According to r2SCAN+rVV10, La$_3$Se$_5$ [P6$_3$/mcm, No. 193] has a volume-specific absorption cross-section σ$_{abs}$/V of a small sphere in H₂O (400–700 nm) of 3.6 μm²/μm³ and a volume-specific absorption cross-section σ$_{abs}$/V of a small sphere in H₂O (700–1350 nm) of 8.8 μm²/μm³.
According to r2SCAN+rVV10, C$_7$H$_{13}$CoN$_{12}$ [P$\bar{1}$, No. 2] has a number of 3d electrons per cobalt atom in filled states of 7.4, a normalized first moment of the occupied Co 3d projected density of states about the VBM of -1.39 eV, a number of 2p electrons per carbon atom in filled states of 2.9, a normalized first moment of the occupied C 2p projected density of states about the VBM of -5.67 eV, a number of 2p electrons per nitrogen atom in filled states of 3.4 and a normalized first moment of the occupied N 2p projected density of states about the VBM of -5.11 eV.
According to r2SCAN+U, Na$_2$CoGa$_2$O$_6$ [C2/m, No. 12] has an average electron effective mass of 9.90 m0.
According to r2SCAN, Y$_2$IrPtAl$_4$ [Amm2, No. 38] has a Re ε$_r$ at 633 nm wavelength of -2.1 and an Im(ε) at 633 nm of 22.
According to r2SCAN+U, Ti$_2$Sn(PO$_4$)$_3$ [R$\bar{3}$c, No. 167] has a formation energy relative to the convex hull of 24 meV per atom, a density of 3.46 g/cc and a formation energy with SOC of -2.653 eV atom⁻¹.
At the r2SCAN+rVV10 level, C$_8$H$_{24}$Cu$_5$N$_{34}$ [P$\bar{1}$, No. 2] shows a bulk modulus B of 17 GPa.
At the r2SCAN level, Ru2NbIn [P4/mmm] shows a g(E$_F$) of 0.35 per eV per atom.
At the r2SCAN level, Ca8RhAu2 [C2/m] shows an E$_{form}$ of -0.42 eV atom⁻¹.
At the r2SCAN level, LaRuRhP2 [I-4m2] shows a (V$_{xx}$ − V$_{yy}$)/V$_{zz}$ at the Rh site of 0.00, an electric field gradient V$_{zz}$ at P of 1.29 ×10²¹ V/m² and a (V$_{xx}$ − V$_{yy}$)/V$_{zz}$ at the P site of 0.40.
According to r2SCAN, V$_2$Mn$_3$CoGa$_2$ [R3m, No. 160] has a number of 3d electrons per vanadium atom in filled states of 3.9, a mean energy of the filled vanadium 3d states measured from the Fermi level of -2.24 eV, a number of 3d electrons per manganese atom in filled states of 5.7, a mean energy of the filled manganese 3d states measured from the Fermi level of -2.91 eV, a number of 3d electrons per cobalt atom in filled states of 7.8 and a mean energy of the filled cobalt 3d states measured from the Fermi level of -2.55 eV.
According to r2SCAN, TaNb$_{12}$Sb$_3$ [Pmmm, No. 47] has a volume-specific absorption cross-section σ$_{abs}$/V of a small sphere in H₂O (400–700 nm) of 11 μm²/μm³ and a volume-specific absorption cross-section σ$_{abs}$/V of a small sphere in H₂O (700–1350 nm) of 3.4 μm²/μm³.
According to r2SCAN, CaCu$_6$Ga$_6$ [Immm, No. 71] has a spectral reflectance R(λ) at 450 nm of 65 %, a spectral reflectance R(λ) at 550 nm of 67 %, a spectral reflectance R(λ) at 633 nm of 66 % and a spectral reflectance R(λ) at 650 nm of 66 %.